Task: estimate the r2SCAN+rVV10 result for an In atom (in CH3In; bonded to C, and to Cl and Si of the surface) of reacted InMe3 (split into CH3ClIn (with Cl from the slab, on Si) and C2H6 (with no bond to the surface)) on Cl-terminated Si0.5Ge0.5(100)-(2×1) (one Cl per dimer atom) (0.82 nm⁻² coverage) (remark: one random arrangement of the alloy; other products may be lower).
Answer: bond length In-C 2.14 Å, bond length In-Cl (to the surface) 2.37 Å, bond length In-Si (to the surface) 2.62 Å and height above the adsorbate-free surface's top heavy atom 0.7 Å

Task: estimate the r2SCAN on HSE06 geometries result for Ga on Si's site next to vanadium (V, which isn't a vacancy) on Si's site in 4H-SiC in P63mc (4H polytype, charge -1, spin 1/2, on the hexagonal site of Si and the quasi-cubic site of Si, about Cs symmetry, nucleus: C with 3 Si at 1.86 to 1.88 Å and 1 V at 1.98 Å, 1.98 Å from the atom with the most spin).
Answer: net spin on the atom (in its Voronoi cell) -0.006 electrons